First-principles data

With PBE+D3, we obtain for Al4PSbAs2 [Cm, no. 8] a harmonic mean of the directional hole effective masses of 0.243 m0 and a ΔH_mix relative to Al4PAs3 (Cm) and Al4PSb3 (Cm) of 20.45 meV per atom. With GGA-PBE, we obtain for ScAlO3 [R32] (remark: doubtful) a harmonic mean of the directional hole effective masses of 1.826 m0. With WC, we obtain for Cd2Al3GaS8 [C2, no. 5] (remark: doubtful) a harmonic mean of the directional hole effective masses of 2.043 m0. With GGA-PBE, we obtain for YSc2AlN4 [P2/m, no. 10] a harmonic mean of the directional hole effective masses of 0.334 m0, a polycrystalline shear modulus in the Voigt-Reuss-Hill approximation of 125.8 GPa, an aggregate Young's modulus Y (VRH) of 308.1 GPa, a max. Γ phonon freq. (computed cell) of 671.3 cm-1, a Hill-averaged Poisson ratio of 0.225 and a vL (polycrystal) of 8.746 km/s.